DFT-r2SCAN run on Hf0.5Zr0.5O2 in the monoclinic P21/c phase, V substituting on 12.5% of cation sites and N on 6.25% of anion sites, zero stress, one Hf14Zr14V4O60N4 special quasirandom structure (SQS) (remark: not checked against measurements) finished: shortest edge length of the pseudo-cubic unit cell = 5.112 Å, intermediate edge length of the pseudocubic cell = 5.139 Å, largest of the three pseudocubic cell lengths = 5.352 Å
DFT-HSE06 run on monoclinic (P21/c) Hf0.5Zr0.5O2 with B on 12.5% of the cation sites and compensating vacancies on 3.12% of the O sites, stress-free, one quasi-random Hf14Zr14B4O62 cell (remark: not checked against measurements) finished: shortest edge length of the pseudo-cubic unit cell = 5.147 Å, intermediate edge length of the pseudocubic cell = 5.150 Å, largest of the three pseudocubic cell lengths = 5.293 Å
DFT (LDA) run on polar orthorhombic (Pca21) ZrO2 with Ba on 3.12% of the cation sites and compensating vacancies on 1.56% of the O sites, coherent with the (111) plane of the polar phase at 0% biaxial strain, in its own most stable orientation, one SQS supercell (Zr31BaO63) (remark: not checked against measurements) finished: shortest edge length of the pseudo-cubic unit cell = 5.018 Å, intermediate edge length of the pseudocubic cell = 5.052 Å, largest of the three pseudocubic cell lengths = 5.232 Å
r²SCAN+rVV10 run on HfO2 (Pca2₁), on a (111) polar-phase template at 0% epitaxial strain, each phase in its own minimum-energy orientation (remark: not checked against measurements) finished: shortest edge length of the pseudo-cubic unit cell = 5.018 Å, intermediate edge length of the pseudocubic cell = 5.043 Å, largest of the three pseudocubic cell lengths = 5.231 Å
DFT-HSE06 run on tetragonal (P42/nmc) HfO2 with Co on 6.25% of the cation sites and compensating vacancies on 3.12% of the O sites, stress-free, one quasi-random Hf30Co2O62 cell (remark: not checked against measurements; the tetragonal cell is distorted, and is tetragonal only on average) finished: shortest edge length of the pseudo-cubic unit cell = 5.072 Å, intermediate edge length of the pseudocubic cell = 5.075 Å, largest of the three pseudocubic cell lengths = 5.154 Å
DFT-PBEsol run on Y-doped m-Hf0.5Zr0.5O2 (P21/c), 12.5 cat% Y, with 3.12% compensating O vacancies, coherent with the (001) plane of the polar phase at -2% biaxial strain, in its own most stable orientation, one SQS supercell (Hf14Zr14Y4O62) (remark: not checked against measurements) finished: shortest edge length of the pseudo-cubic unit cell = 4.971 Å, intermediate edge length of the pseudocubic cell = 5.141 Å, largest of the three pseudocubic cell lengths = 5.397 Å
DFT (LDA) run on antipolar orthorhombic (Pbca) HfO2 with Sn on 18.8% of the cation sites, stress-free, one quasi-random Hf26Sn6O64 cell (remark: not checked against measurements) finished: shortest edge length of the pseudo-cubic unit cell = 4.954 Å, intermediate edge length of the pseudocubic cell = 5.007 Å, largest of the three pseudocubic cell lengths = 5.174 Å
DFT (LDA) run on Mg-doped antipolar orthorhombic Pbca ZrO2 with 3.12% Mg on the cation sites and 1.56% charge-compensating O vacancies on the O sites, coherent with the (001) plane of the polar phase at -3% biaxial strain, in its own most stable orientation, one SQS supercell (Zr31MgO63) (remark: not checked against measurements) finished: shortest edge length of the pseudo-cubic unit cell = 4.864 Å, intermediate edge length of the pseudocubic cell = 5.047 Å, largest of the three pseudocubic cell lengths = 5.254 Å
r²SCAN+rVV10 run on vacancy-compensated Pbcn-HfO2 containing 6.25 at.% Gd and 6.25 at.% Sc on a cation basis with 3.12% of its O sites empty, zero stress, one Hf28Gd2Sc2O62 special quasirandom structure (SQS) (remark: not checked against measurements) finished: shortest edge length of the pseudo-cubic unit cell = 4.993 Å, intermediate edge length of the pseudocubic cell = 5.197 Å, largest of the three pseudocubic cell lengths = 5.611 Å
DFT-r2SCAN run on tetragonal (P42/nmc) HfO2 with Ba on 6.25% of the cation sites and compensating vacancies on 3.12% of the O sites, clamped to the polar phase's (001) plane at 0% biaxial strain, in its own lowest orientation, one quasi-random Hf30Ba2O62 cell (remark: not checked against measurements; the tetragonal cell is distorted, and is tetragonal only on average) finished: shortest edge length of the pseudo-cubic unit cell = 5.030 Å, intermediate edge length of the pseudocubic cell = 5.120 Å, largest of the three pseudocubic cell lengths = 5.295 Å
DFT-r2SCAN run on monoclinic (P21/c) Hf0.5Zr0.5O2 with Sn on 6.25% of the cation sites, clamped to the polar phase's (001) plane at 0% biaxial strain, in its own lowest orientation, one quasi-random Hf15Zr15Sn2O64 cell (remark: not checked against measurements) finished: shortest edge length of the pseudo-cubic unit cell = 5.047 Å, intermediate edge length of the pseudocubic cell = 5.275 Å, largest of the three pseudocubic cell lengths = 5.287 Å
DFT-r2SCAN run on non-polar orthorhombic (Pbcn) ZrO2 with Sc on 6.25% of the cation sites and Ta on 6.25% of the cation sites, stress-free, one quasi-random Zr28Sc2Ta2O64 cell (remark: not checked against measurements) finished: shortest edge length of the pseudo-cubic unit cell = 4.966 Å, intermediate edge length of the pseudocubic cell = 5.221 Å, largest of the three pseudocubic cell lengths = 5.717 Å